ωB97X-D3(BJ) gives gaseous SnH2(NMe2)2⁺ (doublet, cation of: bis(dimethylamido)dihydridotin) a N-Sn-N angle of 101 degrees.